With PBEsol (partly with r2SCAN force constants) + T-matrix and Boltzmann transport, we obtain for Cr on In's site in ZnInGaO4 (R3m) (ordered model, neutral, 3 unpaired electrons, 1e20 defects/cm³, averaged over directions) (remark: the same calculation in r2SCAN missed its lab check; leaves out scattering by the defect's spin or reorientation; the real, disordered material conducts heat much less well) a κ_lat at 300 K with boundary scattering (L = 20 nm) of 5.13 W/m-K, a κ_lat at 300 K with boundary scattering (L = 100 nm) of 9.06 W/m-K and a κ_lat at 300 K with boundary scattering (L = 1000 nm) of 15.4 W/m-K.
Calculations on the Sb_Mg defect in MgO (q = +3, defect density 1×10²⁰ cm⁻³, without phonon-carrier scattering) with PBEsol (partly with r2SCAN force constants) + T-matrix and Boltzmann transport (remark: the same calculation in r2SCAN missed its lab check on dopants that give free carriers; the defect's scattering is probably a little low) yield a lattice thermal conductivity at 300 K with defect scattering from force-constant changes only of 43.2 W/m-K.
Calculations on the O_C defect in 4H-SiC (4H structure, neutral off-center O_C(h) at 1 × 10²⁰ cm⁻³, direction-averaged) with PBEsol (partly with r2SCAN force constants) + T-matrix and Boltzmann transport (remark: the same calculation in r2SCAN missed its lab check; from a small supercell, whose images affect the defect strongly) yield a lattice thermal conductivity at 300 K with defect scattering from the mass difference only of 421 W/m-K and a lattice thermal conductivity at 300 K with defect scattering from force-constant changes only of 160 W/m-K.
Calculations on the H_N defect in AlN (direction-averaged, q = +2, n_def = 1e20 cm⁻³, carrier-phonon scattering not included) with HSE06 (partly with r2SCAN force constants) + T-matrix and Boltzmann transport (remark: the same calculation in r2SCAN missed its lab check on dopants that give free carriers; the defect's scattering is probably a little low) yield a κ_lat at 300 K with boundary scattering (L = 20 nm) of 27.2 W/m-K, a κ_lat at 300 K with boundary scattering (L = 100 nm) of 54.2 W/m-K and a κ_lat at 300 K with boundary scattering (L = 1000 nm) of 94.0 W/m-K.
Calculations on the Nb_In defect in InP (q = +2, defect density 1×10²⁰ cm⁻³, without phonon-carrier scattering) with r2SCAN + T-matrix and Boltzmann transport (remark: this method missed its lab check on dopants that give free carriers; the defect's scattering is probably a little low) yield a lattice thermal conductivity at 300 K with defect scattering from force-constant changes only of 25.3 W/m-K.
Calculations on Hf on Ga's site in wurtzite GaN (P63mc) (charge +1, no free-carrier scattering, 1e20 defects/cm³, averaged over directions) with HSE06 (partly with r2SCAN force constants) + T-matrix and Boltzmann transport (remark: the same calculation in r2SCAN missed its lab check on dopants that give free carriers; the defect's scattering is probably a little low; from a small supercell, whose images affect the defect strongly) yield a lattice thermal conductivity at 300 K with defect scattering from force-constant changes only of 175 W/m-K.
Calculations on the Nb_Si defect in β-Si3N4 (charge state +1, free-carrier scattering neglected, directionally averaged) with HSE06 (partly with r2SCAN force constants) + T-matrix and Boltzmann transport (remark: the same calculation in r2SCAN missed its lab check on dopants that give free carriers; the defect's scattering is probably a little low; may not be converged in the phonon mesh; rough, as it's largely extrapolated to long waves; this method makes the pure crystal's conductivity far too high) yield a lattice part of the thermal conductivity at 300 K with 1 × 10²¹ defects per cm³ of 27.0 W/m-K.
Calculations on Ti on Sn's site in rutile SnO2 (P42/mnm) (neutral, 1e20 defects/cm³, averaged over directions) with r2SCAN + T-matrix and Boltzmann transport (remark: this method missed its lab check) yield a lattice thermal conductivity at 300 K with defect scattering from the mass difference only of 42.0 W/m-K and a lattice thermal conductivity at 300 K with defect scattering from force-constant changes only of 42.5 W/m-K.